Computed values

MgHfAs<sub>2</sub> [R-3m, #166] by r2SCAN+D3(BJ) → atomic volume 20.1 Å^3/atom
Cd2Hg3STe4 [Cm] by r2SCAN → atomic volume 33.3 Å^3/atom